DFT results

Q: What does HSE06 hybrid DFT give for tetragonal IrMn4Ta5 [P4/mmm, #123] (+2.4% uniaxial strain along [110])?
A: The calculated VBM–CBM gap is 0.00 eV.

Task: estimate the PBEsol+DMFT result for hexagonal NiCo3 [P-6m2, #187].
Answer: highest long-lived on-site d-electron moment in the paramagnetic (PM) phase 0.751 μ_B, max. d-shell μ_inst 1.606 μ_B and quasi-particle mass in units of the bare band mass 2.092

Q: What does PET-OMat-S (machine-learned potential) give for tetragonal InCoTiHf [P4mm, #99]?
A: The ΔE_f is -0.23 eV atom⁻¹.

Task: estimate the DFT (PBEsol) result for rhombohedral PdBa2S [R-3m, #166] (remark: doubtful).
Answer: hole effective mass m_h* harmonically averaged over directions 0.396 m_e

Q: What does OFR2 give for BaPdZn3 [Pm-3m]?
A: The volume per atom is 22.8 Å³ per atom.

Q: What does PBEsol+DMFT give for trigonal V2HfSSe5 [P3m1, #156]?
A: The calculated VBM–CBM gap is 0.00 eV.

Q: What does SOGGA give for triclinic ordered PbSn0.5Si1.5C3 [P1, #1]?
A: The volume per atom is 13.7 Å³ per atom.

Q: What does r2SCAN+D3(BJ) give for monoclinic C9H4IN3S2 [P21/c, #14]?
A: The ΔE_f is 0.09 eV atom⁻¹.

Q: What does MS2 give for tetragonal FeZrBC [P4/nmm, #129] (remark: not the ground state)?
A: The net spin moment is 0.32 Bohr magnetons per atom.

Q: What does DFT (PBEsol) give for orthorhombic PbCdAsSb [I212121, #24]?
A: The volume per atom is 32.5 Å³ per atom.

Q: What does OFR2 give for TaRh5 [Cmmm] (+1% biaxial strain in the (010) plane)?
A: The density of states N(E) averaged over approximately E_F ± 0.2 eV is 0.801 states/eV per atom.

Task: estimate the r2SCAN meta-GGA result for tetragonal AlNaSiO4 [I-4, #82] (I-4 order with 33% unlike pairs).
Answer: E_rel (reference: I-4 ordering, 100% unlike pairs) 92.61 meV atom⁻¹